{"formula": "bare Mo(110) versus amorphous SiO2 with 4.1 OH per nm²", "case": "initial uptake of MoCl5 after the inhibitor pinacolborane (100 Pa; a layer with a one-molecule gap in each cell wherever it stays), precursor at 10 Pa", "xc": "transition-state theory on optB88-vdW//r²SCAN+rVV10 (no better than guessing on published processes)", "remark": "r2SCAN+rVV10 missed its lab check on sticking probabilities; first steps on ideal surfaces, not a film's selectivity; one patch of a glass that a learned potential made; the slab has a lower form; this approach missed its lab check on selectivity; uptake on Mo(110) is rough; uptake on SiO2 is rough", "decadic logarithm of the uptake rate ratio r(Mo(110))/r(SiO2) at 250 °C": 0.0, "decadic logarithm of the uptake rate ratio r(Mo(110))/r(SiO2) at 400 °C": 0.4, "decadic logarithm of the uptake rate ratio r(Mo(110))/r(SiO2) at 550 °C": 1.0}